{"formula": "BiSb3Se2Te4", "sg": "Pm", "xc": "PBE+D3(BJ)", "mean spacing of the layers [Å]": 9.825}
{"formula": "monoclinic HfTiS2Se2", "sg": "Pm", "xc": "PBE+D3(BJ)", "mean spacing of the layers [Å]": 5.844}
{"formula": "HfPtS2Se2", "sg": "Pm", "xc": "rev-vdW-DF2", "mean spacing of the layers [Å]": 5.923}
{"formula": "monoclinic ZrTiSe3Te", "sg": "Pm", "xc": "PBE+D3(BJ)", "mean spacing of the layers [Å]": 6.141}
{"formula": "monoclinic Ta2PdS6", "sg": "C2/m", "xc": "PBE+D3(BJ)", "mean spacing of the layers [Å]": 5.697}
{"formula": "In5GaSe4S2", "sg": "Cm", "xc": "PBE+D3(BJ)", "mean spacing of the layers [Å]": 8.203}
{"formula": "monoclinic WMoSe4", "sg": "Pm", "xc": "PBE+D3(BJ)", "mean spacing of the layers [Å]": 6.353}
{"formula": "monoclinic TaMo3Se8", "sg": "Cm", "xc": "r2SCAN+D3(BJ)", "mean spacing of the layers [Å]": 6.385}
{"formula": "monoclinic Bi2Sb2SeTe5", "sg": "Pm", "xc": "PBE+D3(BJ)", "mean spacing of the layers [Å]": 9.942}
{"formula": "monoclinic TiSn2SSe5", "sg": "Cm", "xc": "PBE+D3(BJ)", "mean spacing of the layers [Å]": 5.817}
{"formula": "ZrSnS2Se2", "sg": "Pm", "xc": "PBE+D3(BJ)", "mean spacing of the layers [Å]": 5.938}
{"formula": "monoclinic ScAgBr4", "sg": "P2/m", "xc": "PBE+D3(BJ)", "mean spacing of the layers [Å]": 6.201}
{"formula": "monoclinic HfSn2S6", "sg": "C2/m", "xc": "PBE+D3(BJ)", "mean spacing of the layers [Å]": 5.820}
{"formula": "monoclinic Y2C2IBr", "sg": "Cm", "xc": "PBE+D3(BJ)", "mean spacing of the layers [Å]": 10.09}
{"formula": "monoclinic PTeAsSe2", "sg": "Cm", "xc": "PBE+D3(BJ)", "mean spacing of the layers [Å]": 6.608}
{"formula": "CdFeCl4", "sg": "C2/m", "xc": "rev-vdW-DF2", "mean spacing of the layers [Å]": 5.757}
{"formula": "monoclinic MgZnCl4", "sg": "C2/m", "xc": "PBE+D3(BJ)", "mean spacing of the layers [Å]": 5.827}
{"formula": "monoclinic TaSn3Se8", "sg": "P2/m", "xc": "PBE+D3(BJ)", "mean spacing of the layers [Å]": 5.988}
{"formula": "HfSnSe2Te2", "sg": "Pm", "xc": "PBE+D3(BJ)", "mean spacing of the layers [Å]": 6.455}
{"formula": "monoclinic TiSnS2Se2", "sg": "C2/m", "xc": "PBE+D3(BJ)", "mean spacing of the layers [Å]": 5.760}
{"formula": "β-MgCl2", "sg": "P-3m1", "case": "sheet, 3 layers", "xc": "PBE+D3(BJ)", "remark": "doubtful", "mean spacing of the layers [Å]": 5.850}
{"formula": "monoclinic WMo2S6", "sg": "Cm", "xc": "PBE+D3(BJ)", "mean spacing of the layers [Å]": 6.009}
{"formula": "monoclinic BiSbTe3", "sg": "C2/m", "xc": "PBE+D3(BJ)", "mean spacing of the layers [Å]": 10.03}
{"formula": "MoTe2", "sg": "P21/m", "xc": "PBE+D3(BJ)", "mean spacing of the layers [Å]": 6.632}
{"formula": "monoclinic VSnSe4", "sg": "P2/m", "xc": "PBE+D3(BJ)", "mean spacing of the layers [Å]": 5.682}
{"formula": "monoclinic Zr3TaSe8", "sg": "P2/m", "xc": "PBE+D3(BJ)", "mean spacing of the layers [Å]": 6.043}
{"formula": "monoclinic WMoSe3Te", "sg": "P2/m", "xc": "PBE+D3(BJ)", "mean spacing of the layers [Å]": 6.535}
{"formula": "monoclinic ScTaS6", "sg": "Pm", "xc": "r2SCAN+D3(BJ)", "mean spacing of the layers [Å]": 8.906}
{"formula": "monoclinic Sb4S3Te3", "sg": "Cm", "xc": "PBE+D3(BJ)", "mean spacing of the layers [Å]": 9.547}
{"formula": "ZrSnS4", "sg": "C2/m", "xc": "PBE+D3(BJ)", "mean spacing of the layers [Å]": 5.748}
{"formula": "monoclinic YNbSe4", "sg": "P2/m", "xc": "PBE+D3(BJ)", "mean spacing of the layers [Å]": 5.885}
{"formula": "monoclinic GaSe (gallium(II) selenide)", "sg": "C2/m", "xc": "r2SCAN+D3(BJ)", "mean spacing of the layers [Å]": 5.274}